Computed values

With r2SCAN+rVV10, we obtain for a C atom (bonded to 3 F and C; one of 2 alike) of intact adsorbed hexafluoroacetylacetone (enol) on hydroxylated monoclinic ZrO$_{2}$ ($\bar{1}$11) facet with 4.5 μ-OH groups per nm² (surface coverage 0.75 nm⁻²) (remark: at best metastable, as a reacted form is lower; a bond of the surface opens) a bond length C-F of 1.34 Å, a bond length C-C of 1.55 Å and a height above the adsorbate-free surface's top heavy atom of 2.3 Å.